rhombohedral GaHf₄Se₈ (R3̄m) | r2SCAN+rVV10 | partial DOS of Ga 4s states at EF per eV and Ga atom 0.062 | partial DOS of Ga 4p states at EF per eV and Ga atom 0.021 | partial DOS of Hf 5d states at EF per eV and Hf atom 0.74 | partial DOS of Se 4p states at EF per eV and Se atom 0.088
orthorhombic BaCa₂Au₄ (Immm) | r2SCAN meta-GGA | partial DOS of Ba 5d states at EF per eV and Ba atom 0.54 | partial DOS of Ca 3d states at EF per eV and Ca atom 0.30 | partial DOS of Au 5d states at EF per eV and Au atom 0.033
tetragonal Sr₂ZrRh₄Sb₃ (P4̄m2) | r2SCAN meta-GGA | partial DOS of Sr 4d states at EF per eV and Sr atom 0.35 | partial DOS of Zr 4d states at EF per eV and Zr atom 1.01 | partial DOS of Rh 4d states at EF per eV and Rh atom 0.44 | partial DOS of Sb 5s states at EF per eV and Sb atom 0.032 | partial DOS of Sb 5p states at EF per eV and Sb atom 0.35
orthorhombic ordered Ta₀.₅Nb₀.₅WB₂ (Pmm2) | r2SCAN meta-GGA | partial DOS of Ta 5d states at EF per eV and Ta atom 0.53 | partial DOS of Nb 4d states at EF per eV and Nb atom 0.62 | partial DOS of W 5d states at EF per eV and W atom 0.58 | partial DOS of B 2p states at EF per eV and B atom 0.090